Computed values

hexagonal AlSb (P63/mmc) was studied in HSE (remark: doubtful: it includes the strain energy of another functional's geometry), where its ΔE relative to Cm equals -151.7 meV/atom.
rhombohedral LiGe2 (R-3m) (uniaxially strained by +3% along [0001], zero transverse strain) was studied in r²SCAN (remark: doubtful), where its smallest first-neighbour distance of lithium equals 2.786 Å and its d_max from Li to its first coordination shell equals 2.886 Å.
Nb2Os3Sn2 (R3m) (-1% uniaxial strain along [0001]) was studied in PET-OMat-S+D3(BJ) (machine-learned potential), where its V/N equals 18 Å3/atom.
Within HSE, rhombohedral RbFeF6 (R-3) (keeping the KFeF6 lattice) is found to have a net magnetic moment μ of 0.4 μ_B/atom.
In4Sn4Bi3Sb (P-43m) was studied in AM05, where its V/N equals 32 Å3/atom.
tetragonal TiPt2Al5 (I4/mmm) (uniaxial strain ∥ [100]: -1.2%) was studied in r2SCAN+SOC, where its average DOS within approximately ±0.2 eV of the Fermi level equals 0.282 states/eV per atom.
monoclinic ordered CsHgBrI1.5Cl0.5 (Pm) (uniaxial strain ∥ [001]: -0.8%) was studied in r²SCAN, where its unit-cell parameter a equals 8.067 Å, its b-axis length equals 6.795 Å, its lattice constant c equals 8.668 Å, its mass density equals 4.564 g/cm3, its mean nearest-neighbor separation equals 2.825 Å and its smallest first-neighbour distance of iodine equals 2.744 Å.
Within rVV10, rhombohedral C12H12CrO6 (R3) (at p = 0.5 GPa) (remark: without LO-TO splitting) is found to have a top zone-centre optical mode of 3177 cm^-1.
Within r²SCAN, orthorhombic Hg6S2SeTe3 (Pmmm) is found to have a mass density of 9.484 g/cm3, a mean nearest-neighbor separation of 2.900 Å, a unit-cell parameter a of 4.131 Å, a b-axis length of 5.880 Å, a lattice constant c of 12.47 Å and an average Hg-site bond length (6 nearest neighbors) of 2.934 Å.
Within PET-MAD-S 1.6 (machine-learned potential), cubic YGa12 (Fm-3m) is found to have a polycrystalline longitudinal elastic wave velocity v_l of 4.459 km s⁻¹, a polycrystalline transverse sound velocity of 2.624 km s⁻¹ and a Θ_D (elastic) of 308.1 K.
Within optB88-vdW, monoclinic PdNb2S6 (C2/m) is found to have an average DOS within approximately ±0.2 eV of the Fermi level of 0.170 states/eV per atom.
hexagonal Y3Ni2Zn3 (P-62m) was studied in MACE-MPA-0 (machine-learned potential), where its modulus of rigidity (Hill average) equals 26.70 GPa, its Hill-averaged Young's modulus equals 70.93 GPa, its c11 equals 96.32 GPa, its c12 equals 55.20 GPa, its c13 equals 55.59 GPa and its c33 equals 93.50 GPa.